Calculated properties

compound  space group  system  functional  remark  result
cubic boron nitride  F4̄3m  Co_B, charge state -1, total spin 3/2, approximate point group Td (-43m)  PBEsol on HSE06 geometries  -  total net spin on boron atoms 0.18 electrons; total net spin on cobalt atoms 2.08 electrons; total net spin on nitrogen atoms 0.73 electrons
wurtzite beryllium oxide  P6₃mc  Li_Be, N↑ − N↓ equivalent to 1 μB at q = 0 and 0 μB at q = -1  r2SCAN meta-GGA  from an extrapolated curve; such barriers missed their lab check, and real ones can be far lower  classical hole capture barrier at charge -1 from the configuration coordinate diagram 0.01 eV; Marcus-theory energy barrier to hole capture, initial charge -1 0.03 eV
Nb on Ir's site in amorphous Ir45Ta55  -  mean over sites  PBEsol on r²SCAN geometries  the same calculation in r2SCAN missed its lab check; a learned potential made the glass; some hops end in hardly any well; some hops differ from the host atom's; only 1 site gave a value; sites were chosen for an easy hop of the host's atom  difference in vacancy-mediated diffusion activation energy from Ir self-diffusion, taken as barrier difference less vacancy binding energy -0.55 eV
COOH* → COH* + O* on Rh(100)  -  -  optB88-vdW//rev-vdW-DF2  the same calculation in rev-vdW-DF2 missed its lab check  activation energy (Ea) relative to the adsorbed reactant state 1.02 eV
gaseous FeF(CO)4  -  name: tetracarbonylfluoroiron  G0W0@ωB97X-D3(BJ)//ωB97X-D3(BJ)  not checked against measurements  binding energy of occupied level 19, counted from the highest, with levels of like energy grouped 32.9 eV; binding energy of occupied level 20, counted from the highest, with levels of like energy grouped 35.8 eV
slab model of the cubic ZrO₂ (100) surface (Fm-3m, free-standing, 6 cation layers)  -  H₂O adsorbed on both faces, 2 per 26 Å² on each  r²SCAN+rVV10  not checked against measurements; the film left that phase as it relaxed, and what it became depends on the search; sensitive to the arrangement of H  average cation Bader charge in cation layer 1 (counted from the surface with the higher vacuum level) 2.71 e; average cation Bader charge in cation layer 2 (counted from the surface with the higher vacuum level) 2.68 e; average cation Bader charge in cation layer 3 (counted from the surface with the higher vacuum level) 2.69 e; average cation Bader charge in cation layer 4 (counted from the surface with the higher vacuum level) 2.70 e; average cation Bader charge in cation layer 5 (counted from the surface with the higher vacuum level) 2.68 e; average cation Bader charge in cation layer 6 (counted from the surface with the higher vacuum level) 2.72 e
amorphous InGaZnO4 with 6.9 OH per nm²  -  band of the Ga-O stretch of OH bonded to Ga (one mode per cell) at the reacting site before the step O-H* + O-SiMe2(NMe2)* → (O)2SiMe2* + HNMe2 (earlier: SiMe2(NMe2)2 binds at O-H and loses NMe2 as HNMe2), 1.2 nm² cell  rev-vdW-DF2  one small patch, and a learned potential made the glass  ⟨d⟩ of the stretching bonds 1.844 Å
GaN(0001), with three Cl for every four top Ga atoms  -  reaction Ga* + Cl* + H(Me2amd)(g) → Ga(Me2amd)* + HCl(g) (Me2amd = N,N'-dimethylacetamidinate) at a top Ga atom (originally bonded to 3 N and 2 Cl), 1.05 nm² cell  rev-vdW-DF2//r²SCAN+rVV10  not checked against measurements; the polar slab has an unscreened field  ligand-uptake reaction energy 0.42 eV
hexagonal niobium nitride  P6̄m2  Zr impurity, Δμi ≤ 0 and vacancy E_f ≥ 0 as the only bounds on the rich limits, no limits from other compounds  optB86b-vdW on r²SCAN geometries  the same calculation in r2SCAN missed its lab check  activation energy for Nb-vacancy-mediated diffusion at equilibrium under Nb-rich conditions, referenced to the most stable site 6.45 eV; equilibrium activation energy Q for diffusion via Nb vacancies in the N-rich limit, measured from its lowest-energy site 3.78 eV
β-Si3N4(0001) with 6.0 NH2 and 6.0 NH per nm²  -  band of the C-C stretch of CH bonded to two C (mixed with the bend of CH bonded to two C; the highest in wavenumber of 3 such; 2 modes per cell) at the reacting site after the step N-H* + SiPh(OMe)3 → N-SiPh(OMe)2* + MeOH, 1.5 nm² cell  DFT (PBEsol)  such values missed their lab check in r2SCAN+rVV10; the product may have lower forms  harmonic vibrational frequency (intensity-weighted average) 1589 cm-1
diamond-cubic Ge  Fd-3m  Te on Ge's site, charge +1, 1 unpaired electron, no free-carrier scattering  r²SCAN + T-matrix and Boltzmann transport  this method missed its lab check on dopants that give free carriers; leaves out scattering by the defect's spin or reorientation; sensitive to a small gap between the defect's levels  lattice contribution to the thermal conductivity at 300 K with 1 × 10¹⁷ defects per cm³ 60.3 W m⁻¹ K⁻¹; lattice thermal conductivity at 300 K for a defect concentration of 1 × 10¹⁸ cm⁻³ 59.7 W m⁻¹ K⁻¹; lattice thermal conductivity at 300 K for a defect concentration of 1 × 10¹⁹ cm⁻³ 55.0 W m⁻¹ K⁻¹; 300 K lattice thermal conductivity at a defect density of 1E20 cm-3 37.8 W m⁻¹ K⁻¹; 300 K lattice thermal conductivity at a defect density of 1E21 cm-3 15.9 W m⁻¹ K⁻¹
MoF₅* → MoF₄* + F* elementary reaction on Si-terminated Mo₃Si ((110) facet) with an F precoverage of 14.8 per nm²  -  periodic surface cell of 1.35 square nanometres  optB88-vdW//rev-vdW-DF2  the same calculation in rev-vdW-DF2 missed its lab check on clean surfaces' barriers; the surface itself rearranges; an adsorbed state may be short-lived; the layer has a lower arrangement that the search missed; the layer rearranges into a higher form than its reference, and a lower one may exist; may include a further rebuilding of the surface; only an estimate, as no saddle converged  activation energy (Ea) relative to the adsorbed reactant state 1.70 eV
Al substituting for Zr paired with an O vacancy at the 180° domain wall on (010) in polar orthorhombic (Pca2₁) ZrO₂  -  wall conserving the tetragonal pattern and polar-layer registry, q = +1 complex involving a 3-coordinate O site, at (0, 0, 0) and (0.25, -0.25, -0.25) in the paraelectric parent cell, one per 54 Å² of wall  r²SCAN on r²SCAN+rVV10 geometries  not checked against measurements; uncorrected for its images' field, which can attract the wall  unsigned energy difference of the defect between the two domains 0.152 eV
aluminum nitride  -  Y_Al–Hf_Al complex, charge -1, spin 1, about Cs symmetry, nucleus: Al with 4 N at 1.88 to 1.90 Å, 5.44 Å from the atom with the most spin, mean of 2 alike  HSE06 hybrid DFT  -  aluminum-27 nuclear quadrupole coupling eQV_zz/h 1.96 MHz; η_EFG 0.37; site spin magnetisation (Voronoi-cell integration) 0.004 electrons; s-orbital spin population in the atom's PAW sphere 0.002 electrons; p-orbital spin population in the atom's PAW sphere 0.002 electrons
cubic scandium oxide  Ia3̄  Ruᵢ  DD-RSH-CAM  a lower state may be missing; less sure for a partly filled d or f shell; the host's gap may be too wide; this method missed its lab check  triple donor level (3+/2+) above Ev 2.32 eV; triple donor level (3+/2+) below Ec 4.95 eV; double donor level (2+/+) above Ev 4.88 eV; double donor level (2+/+) below Ec 2.40 eV; donor level (+/0) above Ev 5.73 eV; donor ionization energy (+/0) 1.55 eV
hexagonal lanthanum oxide  -  Va_La–Zr_La complex, charge-state-specific ground-state geometry  HSE06 hybrid DFT  the supercell may bias an open shell's anisotropy; not checked against measurements  strain derivative of the defect formation energy, dE_f/dε, for biaxial tension in the (001) plane, q = -3, EF at the VBM -148 meV/%; strain derivative of the defect formation energy for uniaxial stress along [100] (tensile strain positive), charge state -3, EF at the VBM, minimum over defect orientations -43 meV/%; formation energy change per unit tensile strain under [100] uniaxial stress, highest value over orientations, q = -3, EF at the valence band maximum -14 meV/%